orthorhombic Cu3Ni in #47 by DFT (r2SCAN) => ρ_calc 9.301 g/cm3, mean distance to the closest neighbouring atom 2.491 Å, lattice parameter along the a axis 2.518 Å, unit cell dimension b 3.511 Å, lattice parameter c 5.036 Å, shortest Ni nearest-neighbor distance 2.491 Å
Sc2TiN2 in Immm by DFT (r2SCAN) => ρ_calc 4.250 g/cm3, mean distance to the closest neighbouring atom 2.148 Å, lattice parameter along the a axis 3.090 Å, unit cell dimension b 4.508 Å, lattice parameter c 9.302 Å, average nearest-neighbor distance at the 4-coordinate Ti site 2.137 Å
Y2LuInO in P4/mmm by DFT (r2SCAN) => ρ_calc 7.569 g/cm3, mean distance to the closest neighbouring atom 2.545 Å, lattice parameter along the a axis 4.805 Å, lattice parameter c 4.595 Å, average nearest-neighbor distance at the 2-coordinate Lu site 2.298 Å
monoclinic Cd4BeMgSe2Te4 in #5 by DFT (PBEsol) => ρ_calc 5.411 g/cm3, mean distance to the closest neighbouring atom 2.572 Å, lattice parameter along the a axis 6.204 Å, unit cell dimension b 18.33 Å, lattice parameter c 6.216 Å, β (conventional cell) 90.51 degrees
monoclinic W2Mo2Se7S in #8 by r2SCAN+D3(BJ) => ρ_calc 7.848 g/cm3, mean distance to the closest neighbouring atom 2.495 Å, lattice parameter along the a axis 26.57 Å, unit cell dimension b 3.283 Å, lattice parameter c 5.684 Å, β (conventional cell) 102.3 degrees
tetragonal Cu3GeS4 in #121 by DFT (r2SCAN) => ρ_calc 4.525 g/cm3, mean distance to the closest neighbouring atom 2.263 Å, lattice parameter along the a axis 5.232 Å, lattice parameter c 10.50 Å, average nearest-neighbor distance at the 4-coordinate Cu site 2.271 Å
TiSnS4 in I-4 by DFT (r2SCAN) => ρ_calc 3.038 g/cm3, mean distance to the closest neighbouring atom 2.297 Å, lattice parameter along the a axis 5.632 Å, lattice parameter c 10.16 Å, average nearest-neighbor distance at the 4-coordinate Ti site 2.274 Å
NaLiMgTe2 in P3m1 by DFT (r2SCAN) => ρ_calc 3.663 g/cm3, mean distance to the closest neighbouring atom 2.853 Å, lattice parameter along the a axis 4.607 Å, lattice parameter c 7.632 Å, d_avg (Te site to first-shell neighbours) 2.983 Å
monoclinic SnSeS4 in #10 by r2SCAN+rVV10 => ρ_calc 4.064 g/cm3, mean distance to the closest neighbouring atom 2.538 Å, lattice parameter along the a axis 5.921 Å, unit cell dimension b 3.621 Å, lattice parameter c 6.212 Å, β (conventional cell) 90.36 degrees
trigonal BaK2O2 in #164 by hybrid DFT (HSE06) => ρ_calc 3.773 g/cm3, mean distance to the closest neighbouring atom 2.647 Å, lattice parameter along the a axis 4.087 Å, lattice parameter c 7.531 Å, average nearest-neighbor distance at the 4-coordinate K site 2.774 Å
rhombohedral BiBaO3 in #146 by DFT (r2SCAN) => ρ_calc 7.205 g/cm3, mean distance to the closest neighbouring atom 2.252 Å, lattice parameter along the a axis 6.120 Å, lattice parameter c 16.81 Å, average nearest-neighbor distance at the 6-coordinate Ba site 2.717 Å [expt.: BiBaO3 (orthorhombic): density = 7.88 g/cm³]
AlTlSb2 in I-42d by DFT (r2SCAN) => ρ_calc 5.963 g/cm3, mean distance to the closest neighbouring atom 2.731 Å, lattice parameter along the a axis 6.427 Å, lattice parameter c 12.81 Å, average nearest-neighbor distance at the 4-coordinate Sb site 2.784 Å